DFT results

BEEF-vdW run on TiAu2 (space group I4/mmm, no. 139), Ni dopant on an Au site, 1 in every 18 substituted finished: density of states within about 0.4 eV of the Fermi energy = 0.676 states/eV per atom, spin polarization near E_F = 23.38 %, total spin magnetic moment of the cell = 2.893 μB, largest on-site spin moment = 0.296 μB
hybrid DFT (HSE06) run on AuAl (space group Pnma), Ga substituting for Au, 6.25% Ga (remark: doubtful: the cells may differ in a second way, such as a distortion that only some of them made, so their differences needn't come from the stated change) finished: density of states within about 0.4 eV of the Fermi energy = 0.180 states/eV per atom
r2SCAN+SOC run on YPtAu2 (space group I-4m2, no. 119), neutral Au vacancy (site 2 of 2), 36-atom supercell finished: density of states within about 0.4 eV of the Fermi energy = 0.342 states/eV per atom
DFT (LDA) run on L12 Pt3In (space group Pm-3m), Cd substituting for Pt, 1 in 24 finished: density of states within about 0.4 eV of the Fermi energy = 0.646 states/eV per atom
DFT (LDA) run on Ni3B (space group I-4) finished: density of states within about 0.4 eV of the Fermi energy = 0.867 states/eV per atom
DFT (r2SCAN) run on V2GaC (space group P63/mmc, no. 194), Nb dopant on a vanadium site, 1 in every 16 substituted finished: density of states within about 0.4 eV of the Fermi energy = 0.555 states/eV per atom
hybrid DFT (HSE06) run on LaIrCoP2 (space group I-4m2), neutral Ir-on-La antisite, 25-atom cell finished: density of states within about 0.4 eV of the Fermi energy = 0.319 states/eV per atom
DFT (LDA) run on W2MoVO8 (space group Cmm2, no. 35) finished: density of states within about 0.4 eV of the Fermi energy = 0.398 states/eV per atom
vdW-DF-C09 run on NbSe2 (space group P63/mmc), Na substituting for Nb (site 2 of 2), 1 in 12 finished: density of states within about 0.4 eV of the Fermi energy = 0.556 states/eV per atom
SG4 run on Ti6C2NO3 (space group C2/m, no. 12), neutral Ti vacancy (site 2 of 2), 36-atom supercell finished: density of states within about 0.4 eV of the Fermi energy = 0.393 states/eV per atom
r2SCAN+rVV10 run on Ni5Cu7 (space group P3m1, no. 156), Mn dopant on a Cu site (site 6 of 7), Mn doping level: 4.76% finished: density of states within about 0.4 eV of the Fermi energy = 0.722 states/eV per atom, spin polarization near E_F = -54.10 %, total spin magnetic moment of the cell = 13.28 μB, largest on-site spin moment = 3.862 μB
DFT-PBEsol run on Mo3N2 (space group R-3m), O substituting for N, 1 in 14 finished: density of states within about 0.4 eV of the Fermi energy = 0.560 states/eV per atom
DFT (r2SCAN) run on BaCaNi4Ge2 (space group P-6m2), Cu substituting for Ni (6-fold site), 1 in 16 finished: density of states within about 0.4 eV of the Fermi energy = 0.581 states/eV per atom
BEEF-vdW run on YZnGa2 (space group P4/mmm, no. 123), neutral Y vacancy, 32-atom supercell finished: density of states within about 0.4 eV of the Fermi energy = 0.400 states/eV per atom
DFT-PBEsol run on TiMo6Co (space group C2/m, no. 12), neutral antisite Co on the Mo sublattice (next to 2 Co, 10 Mo and 2 Ti), 24-atom supercell finished: density of states within about 0.4 eV of the Fermi energy = 0.969 states/eV per atom, spin polarization near E_F = -6.17 %, total spin magnetic moment of the cell = 5.413 μB, largest on-site spin moment = 1.315 μB
rSCAN run on TaCr2 (space group Fd-3m, no. 227), Li dopant on a Cr site, Li doping level: 25% finished: density of states within about 0.4 eV of the Fermi energy = 0.885 states/eV per atom